First-principles data

r²SCAN with semicore states gives an O atom (bonded to 1 In, 1 Ga and 1 Zn at 1.87 to 2.11 Å) in amorphous InGaZnO$_4$ quenched at 270 K/ps (melt-quench model no. 5, without defects) (remark: such values missed their lab check; a learned potential made the glass) a C_Q(¹⁷O) of 6.32 MHz.